Computed values

1. an isolated pair of neutral Lu and Re atoms, lowest electronic state found, spin-unrestricted: scalar-relativistic PBE0 (remark: unlike r2SCAN's) excess of α over β electrons at an interatomic distance of 0.45 Å 4
2. isolated system of one neutral osmium atom and one neutral iridium atom, lowest electronic state found, spin-unrestricted: scalar-relativistic ωB97M-V (remark: unlike r2SCAN's) excess of α over β electrons at an interatomic distance of 1.2 Å 1, excess of α over β electrons at an interatomic distance of 1.8 Å 1